DFT results

With PBEsol, we obtain for Sc_Ca (site 1 of 2) in Ca3MnO4 (C2/m) (+0.5% biaxial strain in the (010) plane (cubic {110}), 16.7% Sc substitution) a lattice constant a of 10.98 Å, a lattice parameter b of 3.239 Å, a lattice parameter c of 5.771 Å, an avg. dopant–NN distance (6 neighbors) of 2.204 Å and a ΔV_atom/V_atom of -1.947 %.

Calculations on the (110) surface plane of tetragonal LaC2 (I4/mmm) (16.8 Å slab) with r2SCAN yield a work function of 2.2 eV.

Calculations on Lu_Sc in ScSn3 (P6_3/mmc) (16.7% Lu doping) with PBEsol yield a density of states N(E) averaged over approximately E_F ± 0.4 eV of 0.565 states/eV per atom.

Calculations on the (10-10) surface plane of Pb6S5Se (P-3m1) (7.4 Å slab) with PBE yield an average nearest-neighbor distance of 2.748 Å, a height difference between the highest and lowest nuclei in the film of 6.297 Å and a minimum distance between any two atoms of 2.715 Å.